Calculated properties

DFT-PBEsol predicts that Mn3 Si1 [P6$_{3}$/mmc] (lattice fixed to that of Mn$_{3}$Ge) has a magnetic moment of 1.13 Bohr magnetons per atom. hybrid DFT (HSE06) gives Cs1 Na2 Rb1 S1 Se1 [C2] a cell volume per atom of 31.0 A^3/atom.